reaction Al(CH3CH(CH2)CH3)2(iPr-amd)* → Al(CH3CH(CH2)CH3)2* + iPr-amd* on Al-terminated NiAl(100), iPr-amd: N,N'-diisopropylacetamidinate by RPBE//rev-vdW-DF2 (remark: the reactant is unbound in this method, so this means little; the top lies below the separated reactants or products) → energy barrier for the surface reaction from the adsorbed initial state -0.04 eV
reaction SiCH3* → CH3* + Si* on Si-terminated HfSi(210) (axes b < c < a) by RPBE//rev-vdW-DF2 → energy barrier for the surface reaction from the adsorbed initial state 0.76 eV
bond-breaking step that turns adsorbed Hf(NH)F2 into adsorbed Hf(NH)F plus fluorine adatom on Hf/N-terminated HfN(100) by rev-vdW-DF2 (remark: this method missed its lab check) → energy barrier for the surface reaction from the adsorbed initial state 0.91 eV
reaction Ir(CH2CHCHCH2)(Cp)* → Ir(CH2CHCCH2)(Cp)* + H* on Ir(111) precovered with 5.6 CO per nm², 1.61 nm² surface supercell by optB88-vdW//rev-vdW-DF2 (remark: the same calculation in rev-vdW-DF2 missed its lab check on clean surfaces' barriers; the barrier may be too low, as DFT didn't follow the whole path; the saddle is mainly another motion than the bond's breaking) → energy barrier for the surface reaction from the adsorbed initial state 0.40 eV, ΔE_TS relative to the clean surface (gas-phase reference for both) -0.07 eV
SiH3CH3* → SiH2CH3* + H* on Si-terminated CoSi2(111) with 16.1 Si/nm² preadsorbed, 1.12 nm² surface supercell by r²SCAN+rVV10//rev-vdW-DF2 (remark: the same calculation in rev-vdW-DF2 missed its lab check on clean surfaces' barriers) → energy barrier for the surface reaction from the adsorbed initial state 0.52 eV, reverse activation barrier from the separately adsorbed products 1.67 eV, apparent activation energy relative to the gas-phase reactant 0.26 eV
the reaction Mo(CH2CHCH2)Cp(CO)2* → Mo(CH2CHCH2)(CO)2* + (Cp)* on Mo(111) by RPBE//rev-vdW-DF2 (remark: the barrier may be far too high, as the path may not begin at the reactant's lowest pose; only an estimate, as no saddle converged) → energy barrier for the surface reaction from the adsorbed initial state 1.33 eV, apparent activation energy relative to the gas-phase reactant -0.72 eV
reaction Ru(tmm)(CO)3* → Ru(CH2C(CH)CH2)(CO)3* + H* on Ru(10-15) precovered with 11.8 H per nm², 1.69 nm² cell, tmm: trimethylenemethane by rev-vdW-DF2 (remark: this method missed its lab check on clean surfaces' barriers; a ligand is bound by another atom than usual) → energy barrier for the surface reaction from the adsorbed initial state 1.07 eV
elementary step AlH2Br* → AlH2* + Br* on D0₂₃-type ZrAl3(110) with Al termination by RPBE//rev-vdW-DF2 → energy barrier for the surface reaction from the adsorbed initial state 0.28 eV, apparent activation energy relative to the gas-phase reactant -1.44 eV
reaction Co(iPr-dad)2* → Co(CH3CH(CH3)NCHCNCH(CH3)CH3)(iPr-dad)* + H* on Co/Si-terminated CoSi(100) precovered with 0.6 iPr-dad per nm², 1.56 nm² cell, iPr-dad: 1,4-diisopropyl-1,4-diazabutadiene by r²SCAN+rVV10//rev-vdW-DF2 (remark: the same calculation in rev-vdW-DF2 missed its lab check on clean surfaces' barriers; the energy of spin polarization is rev-vdW-DF2's; the slab's lower magnetic state isn't used) → energy barrier for the surface reaction from the adsorbed initial state 0.55 eV, ΔE_TS relative to the clean surface (gas-phase reference for both) 0.23 eV
the reaction RhCp(CO)2* → Rh(cyclo[CCHCHCHCH])(CO)2* + H* on Rh(211) precovered with 1.7 (Cp) per nm², 1.78 nm² cell by rev-vdW-DF2 (remark: this method missed its lab check on clean surfaces' barriers; the layer rearranges into a higher form than its reference, and a lower one may exist; an adsorbate's ring lies on the surface, and has nearly left its metal; the search may have missed a lower arrangement of the layer; the barrier may be too low, as DFT didn't follow the whole path; DFT didn't follow the whole path; the saddle is mainly another motion than the bond's breaking) → energy barrier for the surface reaction from the adsorbed initial state 0.64 eV
the reaction Al(EtCp)(CH3)2* → Al(CH3)2* + (EtCp)* on Al-terminated Ni2Al3(10-11) by rev-vdW-DF2 (remark: this method missed its lab check; an adsorbate's ring lies on the surface, and has nearly left its metal) → energy barrier for the surface reaction from the adsorbed initial state 0.13 eV
reaction Al(Me-amd)(C2H5)2* → Al(Me-amd)(C2H5)* + C2H5* on Al/Cu-terminated θ-CuAl2(101), Me-amd: N,N'-dimethylacetamidinate by optB88-vdW//rev-vdW-DF2 (remark: the same calculation in rev-vdW-DF2 missed its lab check) → energy barrier for the surface reaction from the adsorbed initial state 0.33 eV, apparent activation energy relative to the gas-phase reactant -1.25 eV
the reaction SiHCl3* → SiCl3* + H* on Ni/Si-terminated NiSi(010) (axes b < a < c) by r²SCAN+rVV10//rev-vdW-DF2 (remark: the same calculation in rev-vdW-DF2 missed its lab check) → energy barrier for the surface reaction from the adsorbed initial state 0.00 eV, apparent activation energy relative to the gas-phase reactant -1.24 eV
CHCNH2* → CHCNH* + H* step on the (001) face of Al/Cu-terminated η2-CuAl, indexed with b < c < a by rev-vdW-DF2 (remark: this method missed its lab check) → energy barrier for the surface reaction from the adsorbed initial state 1.44 eV, apparent activation energy relative to the gas-phase reactant -1.19 eV
reaction Al(EtCp)Cl2* → Al(EtCp)Cl* + Cl* on Al/Co-terminated CoAl(110) by optB88-vdW//rev-vdW-DF2 (remark: the same calculation in rev-vdW-DF2 missed its lab check; an adsorbate's ring lies on the surface, and has nearly left its metal) → energy barrier for the surface reaction from the adsorbed initial state 0.11 eV
the reaction Ta((CH3)3CN)(N(CH3)2)2* → Ta((CH3)3CN)(N(CH3)2)* + N(CH3)2* on N-terminated ε-TaN(10-11) by optB88-vdW//rev-vdW-DF2 (remark: the same calculation in rev-vdW-DF2 missed its lab check) → energy barrier for the surface reaction from the adsorbed initial state 0.93 eV